Simulation summary

With DFT (PBEsol), we obtain for polar orthorhombic (Pca21) Hf0.25Zr0.75O2 with Ce on 3.12% of the cation sites (stress-free, one quasi-random Zr24Hf7CeO64 cell, uniform polarization reversal with the polar and spacer layers swapping roles) (remark: not checked against measurements; another path to the same state is lower) a switching barrier Eb of 98.9 meV per formula unit.
With HSE06 hybrid DFT, we obtain for oxygen hopping between interstitial positions in zinc-blende InP (path: the lowest for long-range travel, charge 0) an Em of 2.47 eV.
With HISS, we obtain for V_O in amorphous Ga-Zn-O (Ga:Zn = 1:2 at. ratio) (structure 5, 156 atoms per cell) (remark: a learned potential made the glass; not checked against measurements) an EC − ε(+2/0) with each charge state at its lowest-energy site of 0.45 eV.
Calculations on the reaction SiF2* → SiF* + F* on Mo(111) with RPBE//rev-vdW-DF2 (remark: not checked against measurements) yield a reaction energy with each species adsorbed separately of -0.53 eV.
With r2SCAN meta-GGA, we obtain for an O atom (bonded to 2 In, 1 Ga and 1 Zn; 3.52 Å from the defect) at interstitial H (charge -1; as a hydroxyl; nearest metals In at 2.6 Å, In at 2.6 Å, Zn at 2.7 Å, In at 2.8 Å and In at 2.8 Å) in amorphous In-Ga-Zn-O (In:Ga:Zn = 4:1:1) (remark: such values missed their lab check; a learned potential made the glass; metals trap two of the electrons, and in HSE06 such forms are almost never as stable as charge +1) a C_Q (e²qQ/h) of ¹⁷O of 2.45 MHz and a ηQ of 0.53.
Calculations on the reaction HCl(g) → HCl(surface, split or whole) on initially bare bixbyite In2O3(111), after adsorbing 5.1 HCl per nm² (1.78 nm² cell) with HSE06//r2SCAN+rVV10 (remark: not checked against measurements; a rebuilt layer, which a real surface needn't reach) yield an avg. reaction energy, zero to current coverage of -1.50 eV and an average ΔE of reaction over the coverage range from 3.4 per nm² to the present coverage of -0.94 eV.
Calculations on the reaction Si3H8* + F* → SiH3SiH2SiH2* + HF* on Si-terminated NbSi2(10-12) with optB88-vdW//rev-vdW-DF2 (remark: the same calculation in rev-vdW-DF2 missed its lab check; a lower path, on which other bonds change too, may exist; only an estimate, as no saddle converged) yield an activation energy relative to the separately adsorbed reactants of 1.71 eV.
With r2SCAN meta-GGA, we obtain for an O atom (bonded to 2 In and 1 Zn at 1.92 to 2.15 Å) in amorphous In-Zn oxide (In:Zn = 1:3) (defect-free, quenched sample 1) (remark: such values missed their lab check; a learned potential made the glass) a C_Q (e²qQ/h) of ¹⁷O of 3.49 MHz and a ηQ of 0.40.